Calculated properties

Within HSE06, Ca3Bi3As2PSe2S in P1, #1 is found to have a K0 of 53 GPa.

Within PET-OMat-S (machine-learned potential), Sn5BiSe6 in C2/m, #12 is found to have a K0 of 46 GPa.